Calculated properties

According to PBEsol, NbAl (P2₁/m) (fixed VAl cell) has a calculated band gap of 0.00 eV.